Computed values

compound & system & theory & remark & result \\
\hline
non-crystalline SiO2 with 4.1 surface OH groups per square nanometer & reaction FC6H4NH2 → C6H5FN* + H* (by N-H scission, opening one of the surface's Si-O bonds), slab cell with a surface area of 1.45 nm² & r²SCAN+rVV10 & one patch of a glass that a learned potential made; the slab has a lower form & d_TS(H–O) of the bond formed in the reaction 1.65 Å; d_TS(N–Si) of the bond formed in the reaction 1.86 Å; d_TS(N–H) of the bond cleaved in the reaction 1.05 Å; d_TS(O–Si) of the bond cleaved in the reaction 2.43 Å; lower bound on the magnitude of the imaginary vibrational frequency at the transition state 228 cm⁻¹ \\
amorphous Al2O3 with 7.2 OH per nm² & reaction C5H7O2* + H* → Hacac at a full inhibitor layer of acetylacetone (enol) (bound by Hacac + OH* → C5H7O2* + H2O; 3.6 per nm²), 1.11 nm² cell & r²SCAN+rVV10 & one patch of a glass that a learned potential made; the slab has a lower form & d_TS(H–O) of the bond formed in the reaction 1.23 Å; d_TS(O–H) of the bond cleaved in the reaction 1.20 Å; shorter of the two scissile oxygen–aluminum bond distances at the transition state 2.29 Å; longer of the two scissile O–Al bond lengths in the TS geometry 4.60 Å; lower bound on the magnitude of the imaginary vibrational frequency at the transition state 766 cm⁻¹; zero-point correction to the energy barrier (ΔZPE‡) -0.16 eV \\